FePt<sub>2</sub>Pd<sub>6</sub> (C2/m) by PBEsol => formation energy per atom -0.07 eV atom⁻¹
tin sesquisulfide (Sn<sub>2</sub>S<sub>3</sub>) (R-3m) by r2SCAN+rVV10 (remark: doubtful: it relaxed to a cell whose proportions differ from the given one's by over 8%) => formation energy per atom -0.53 eV atom⁻¹ [lab value: Sn2S3 (Pnma): formation enthalpy -263.59 kJ/mol (298 K)]
HfTiN<sub>2</sub> (Pmmn) by MS2 (remark: doubtful: it includes the strain energy of another functional's geometry) => formation energy per atom -1.83 eV atom⁻¹
In<sub>6</sub>N<sub>3</sub>P<sub>2</sub>As (Pmm2) by r2SCAN+D4 (remark: doubtful: it includes the strain energy of another functional's geometry) => formation energy per atom 0.11 eV atom⁻¹
Co<sub>2</sub>VSi<sub>2</sub> (I4/mmm) by RPA@r2SCAN => formation energy per atom -0.22 eV atom⁻¹
K2ZnCl4 (C2/m) by SevenNet-0+D3(BJ) (machine-learned potential) => formation energy per atom -1.77 eV atom⁻¹
Ti<sub>4</sub>CoNi<sub>3</sub> (P-1), P-1 chemical order, 50% hetero-pairs by r²SCAN => formation energy per atom -0.38 eV atom⁻¹
C<sub>7</sub>H<sub>6</sub>N<sub>2</sub> (P2<sub>1</sub>) by LDA (remark: doubtful: it includes the strain energy of another functional's geometry) => formation energy per atom -0.06 eV atom⁻¹
InB<sub>4</sub>P<sub>4</sub>Sb (Imm2) by MACE-MPA-0 (machine-learned potential) => formation energy per atom -0.02 eV atom⁻¹
Nb2Re2S7Te (Pm) by r²SCAN (remark: doubtful: it includes the strain energy of another functional's geometry) => formation energy per atom -0.88 eV atom⁻¹
Sc<sub>2</sub>SbO<sub>2</sub> (I4/mmm) by HSE06 (remark: doubtful: it includes the strain energy of another functional's geometry) => formation energy per atom -2.76 eV atom⁻¹
Nb3WC2N2 (P3m1) by PET-OMat-S (machine-learned potential) => formation energy per atom -0.59 eV atom⁻¹
Li<sub>2</sub>InICl<sub>2</sub> (I-42m) by r²SCAN => formation energy per atom -1.51 eV atom⁻¹
VRh<sub>6</sub>In (P4/mmm) by r2SCAN+rVV10 => formation energy per atom -0.33 eV atom⁻¹
Pt<sub>5</sub>Cu (Cmmm) by TPSS (remark: doubtful: it includes the strain energy of another functional's geometry) => formation energy per atom -0.08 eV atom⁻¹
SrPbW<sub>2</sub>Se<sub>8</sub> (I-4) by WC (remark: doubtful: it includes the strain energy of another functional's geometry) => formation energy per atom -0.46 eV atom⁻¹